Calculated properties

zinc blende GaN with Sc on 25% of the cation sites, stress-free, one quasi-random Ga36Sc12N48 cell by r2SCAN+rVV10 (remark: not checked against measurements) => ΔE relative to wurtzite 61.1 meV per formula unit
scandium-doped zinc blende AlN, 50 at.% on the cation sublattice, unstressed, disorder represented by a single Al24Sc24N48 quasirandom cell by r²SCAN (remark: not checked against measurements) => ΔE relative to wurtzite 54.0 meV per formula unit